Compound; Space group; Functional; Remark; Formation energy referenced to the Pm-3m phases of Li3TlTe3 and Li3TlSe3 [meV atom⁻¹]
Li3Se2TeTl; P4/mmm; revPBE; doubtful: the cell and its end members may not have kept one structure; 18.11
Li3SeTe2Tl; P4/mmm; revPBE; doubtful: the cell and its end members may not have kept one structure; 16.81